{"formula": "Al₂PAs", "sg": "Pm, monoclinic", "xc": "PET-OMat-S+D3(BJ) (machine-learned potential)", "average volume per atom [Å³ per atom]": 21.5}
{"formula": "ScFe₆Sn₆", "sg": "P6/mmm, hexagonal", "xc": "DFT (r2SCAN)", "remark": "doubtful: it includes the strain energy of another functional's geometry", "ΔHf [eV/atom]": -0.07}
{"formula": "SnPtS₃Se", "case": "2D sheet", "xc": "DFT (r2SCAN)", "calculated band gap Eg [eV]": 1.47}
{"formula": "LiErSe₂", "sg": "R3̄m, rhombohedral", "xc": "DFT (PBEsol)", "average volume per atom [Å³ per atom]": 21.9}
{"formula": "WMoS₂Se₂", "sg": "P3m1, trigonal", "case": "+4.5% equibiaxial strain in (0001)", "xc": "SevenNet-l3i5+D3(BJ) (machine-learned potential)", "average volume per atom [Å³ per atom]": 19.6}
{"formula": "L11 NiCu", "sg": "R3̄m, rhombohedral", "case": "at p = 1.5 GPa", "xc": "DFT (PBEsol)", "ΔV/V0 [%]": -0.726}
{"formula": "GaSc₄N₅", "sg": "R3̄m, rhombohedral", "xc": "DFT (PBEsol)", "calculated band gap Eg [eV]": 0.26}
{"formula": "Ta2HfC3", "sg": "I4/mmm", "xc": "PET-OMat-S (machine-learned potential)", "ΔHf [eV/atom]": -0.78}
{"formula": "MgZnO₂", "sg": "P3m1, trigonal", "case": "+1% equibiaxial strain in (0001)", "xc": "PET-OMat-S (machine-learned potential)", "strain-induced change in total energy [meV/atom]": 1.433, "average in-plane stress (tensile positive) [GPa]": 1.860}
{"formula": "Sc2ZrAs2S2", "sg": "Pmmm", "xc": "DFT (LDA)", "average volume per atom [Å³ per atom]": 20.2}
{"formula": "molybdenum phosphide", "sg": "P6₃/mmc, hexagonal", "xc": "DFT (PBEsol)", "D(E) averaged from about 0.2 eV below to about 0.2 eV above EF [states/eV per atom]": 0.430}
{"formula": "PbTi₂SnO₆", "sg": "P4/mmm, tetragonal", "xc": "DFT (r2SCAN)", "average volume per atom [Å³ per atom]": 12.1}
{"formula": "MoNiP₂", "sg": "P3̄m1, trigonal", "case": "+0.8% equibiaxial strain in (0001)", "xc": "MACE-MPA-0 (machine-learned potential)", "strain-induced change in total energy [meV/atom]": 1.276, "average in-plane stress (tensile positive) [GPa]": 1.873}
{"formula": "Sr2NbTiO6", "sg": "P4/mmm", "case": "at 4 GPa", "xc": "DFT (PBEsol)", "ΔV/V0 [%]": -2.037}
{"formula": "ZrTe₂O₈", "sg": "P3̄m1, trigonal", "xc": "PBE0@PBE", "calculated band gap Eg [eV]": 5.22}
{"formula": "Cs₂LiScCl₆", "sg": "R3̄m, rhombohedral", "case": "(101̄0) biaxial strain, ε∥ = +3.6%, ε⊥ = 0", "xc": "DFT (PBEsol)", "strain-induced change in total energy [meV/atom]": 9.173, "average in-plane stress (tensile positive) [GPa]": 1.369}